First-principles data

Crystal & System & Functional & WBI(Si–N_leaving) & Partial charge on the central Si from IAO population analysis [e] & Partial charge on the leaving nitrogen from intrinsic atomic orbital analysis [e] & Si-O WBO (newly formed bond) \\
\hline
third intermediate in the aqueous cleavage of the Si-N bond of Si(NH2)F2-NHSiH3 (a cluster model of silicon nitride) by HF with H3PO4 & 3 further explicit waters, etchant at 1 mol/L, its parts already together, associative path; at this point: adduct & ωB97M-V/SMD//B3LYP-D4 & 0.48 & 1.91 & -0.93 & 0.52 \\